Calculated properties

Formula  Space group  Case  Method  Remark  Result
K2TeI4  I4/mmm  Br substituting for I, 1 in 16  N12-SX  -  calculated widest gap near the Fermi level 2.396 eV; calculated gap between filled and empty levels 2.396 eV
monoclinic PbCdBr2I2  C2/m, No. 12  -  HSE06+D3(BJ)  -  calculated widest gap near the Fermi level 3.360 eV; calculated gap between filled and empty levels 3.360 eV
cubic ordered Hf0.75Ti0.25O2  P-43m, No. 215  -  DD-RSH-CAM  -  calculated widest gap near the Fermi level 6.420 eV; calculated gap between filled and empty levels 6.420 eV
triclinic K2Sb2SeTe3  P1, No. 1  -  DFT-HSE06  -  calculated widest gap near the Fermi level 1.548 eV; calculated gap between filled and empty levels 1.548 eV
rhombohedral KCdN3O6  R3, No. 146  -  DFT-HSE06  -  calculated widest gap near the Fermi level 4.220 eV; calculated gap between filled and empty levels 4.220 eV
orthorhombic SrLaAgSTe2  Cmcm, No. 63  Bi_{Te} center, site fraction 1/12  DFT-HSE06  doubtful  calculated widest gap near the Fermi level 0.466 eV; net spin moment of the cell 1 μB; largest spin moment on one atom 0.273 μB
cubic K4Ta3NbO12  Im-3m, No. 229  -  DFT-HSE06  -  calculated widest gap near the Fermi level 3.294 eV; calculated gap between filled and empty levels 3.294 eV
orthorhombic LaCuHf2N4  Cmcm, No. 63  -  r²SCAN50  -  calculated widest gap near the Fermi level 3.258 eV; calculated gap between filled and empty levels 3.258 eV